Compound & Symmetry & System & Method & Electron affinity [eV] \\
\hline
NaNbO3 & R3c & (11-20) surface, 5.5 Å film & PBE0@PBE & 1.48 \\